DFT results

vdW-DF-C09 run on tetragonal FeMgNNi2 (P4/mmm) finished: near-Fermi-level density of states (DOS, window half-width ≈ 0.4 eV) = 0.919 states/eV per atom, spin polarization near the Fermi level = -17.55 %, largest local magnetic moment (spin contribution) = 1.877 Bohr magnetons
PBEsol run on CSiTi2 MAX phase finished: phonon-induced electrical resistivity parallel to the basal plane at 300 K = 13.50 micro-ohm cm, phonon-limited resistivity along the c axis at 300 K = 14.64 micro-ohm cm, λe-ph = 0.297, mean free path le of conduction electrons at 300 K = 10.01 nm